Computed values

NaSbV4O12 (space group P-1), +3% biaxial strain in the (001) plane; PBEsol; maximum first-shell bond length around antimony 2.318 Å; perpendicular strain ε⊥ along the (001) normal -1.069 %
monoclinic In4GaSb2As3 (space group Cm), -1% isotropic strain within the (100) plane; r2SCAN; maximum first-shell bond length around antimony 2.822 Å; perpendicular strain ε⊥ along the (100) normal 0.683 %
monoclinic Bi2Sb4SeTe8 (space group Cm), +3.6% isotropic strain within the (001) plane; HSE06+D3; maximum first-shell bond length around antimony 3.281 Å; perpendicular strain ε⊥ along the (001) normal -4.130 %
triclinic Sb4Ta2O11 (space group P-1), under biaxial strain of +3% in the (001) plane, other dimensions fixed; r2SCAN (remark: doubtful: a label or description may not fit the structure that was computed); maximum first-shell bond length around antimony 2.745 Å
monoclinic Al2B4As3PSb2 (space group Cm), uniaxially strained by +1.5% along [010]; HSE06; maximum first-shell bond length around antimony 2.277 Å; mean strain normal to the load axis -0.260 %
monoclinic Ga4Al4AsPSb6 (space group Cm), under 6 GPa; r2SCAN; maximum first-shell bond length around antimony 2.600 Å; volumetric strain -8.234 %
In5GaSb6 (space group C222); r2SCAN; maximum first-shell bond length around antimony 2.845 Å
Cr4SbP7 (space group P1), at 10 GPa; r2SCAN; maximum first-shell bond length around antimony 2.646 Å; volumetric strain -5.400 %
orthorhombic SbAl4PAs4 (space group Imm2), under 4 GPa; r2SCAN; maximum first-shell bond length around antimony 2.763 Å; volumetric strain -5.270 %
monoclinic Ti4Ru6Bi2SbAs (space group Cm), -2% isotropic strain within the (001) plane; r2SCAN; maximum first-shell bond length around antimony 3.138 Å; perpendicular strain ε⊥ along the (001) normal 1.868 %
monoclinic In5GaAs2Sb4 (space group Pm), uniaxially strained by -0.5% along [010]; r2SCAN; maximum first-shell bond length around antimony 3.136 Å; mean strain normal to the load axis 0.160 %
monoclinic Ga4Al3InAs6Sb2 (space group Cm), uniaxially strained by +1.2% along [100]; HSE06; maximum first-shell bond length around antimony 2.719 Å; mean strain normal to the load axis -0.317 %
K2Sb2SSe3 (space group P1); HSE06; maximum first-shell bond length around antimony 2.908 Å
Ca2ZnNSb (space group P21/m), +1% biaxial strain in the (100) plane; HSE06; maximum first-shell bond length around antimony 2.580 Å; perpendicular strain ε⊥ along the (100) normal -0.654 %
monoclinic Cu3Pd3In2SnSb (space group Pm), +1% isotropic strain within the (001) plane; r2SCAN; maximum first-shell bond length around antimony 2.980 Å; perpendicular strain ε⊥ along the (001) normal -0.876 %
AuSbSe (space group C2/m), at 2 GPa; r2SCAN; maximum first-shell bond length around antimony 2.887 Å; volumetric strain -3.965 %